First-principles data

crystal & case & theory & remark & result \\
\hline
GeO2/Ge(001) interface with a nearby oxygen vacancy & within a-GeO2, 0.1 Å beyond interface 2, first shell of 2 Ge & DFT-HSE06 & one site in one model; shallow levels aren't counted & Fermi-level-independent charge state within the band gap of Ge 0.00 e \\
amorphous form of InGaZnO4 & Zn atom (bonded to 4 O; 3.43 Å from the defect) at interstitial H (charge -1; as a hydroxyl; nearest metals Ga at 2.3 Å, Ga at 2.5 Å, Zn at 2.8 Å, In at 2.9 Å and In at 3.0 Å) & HSE06 on r2SCAN geometries & such values missed their lab check; a learned potential made the glass; it may ionize in a larger cell; metals trap two of the electrons, and in HSE06 such forms are almost never as stable as charge +1; includes a lasting rearrangement of the glass & ⁶⁷Zn quadrupole coupling C_Q (eQV_zz/h) 24.0 MHz \\